r²SCAN run on Cs2AsF5 [Cmcm] finished: net spin moment = 0.00 μB per atom